- monoclinic hafnia, Li replacing Hf (Li_Hf), net spin moment: 2 μB for charge +1, 1 μB for charge 0: HSE06 (remark: the same atoms are lower as another defect; such energies were too low in their lab check) vertical emission energy for radiative electron capture at charge state +1 3.62 eV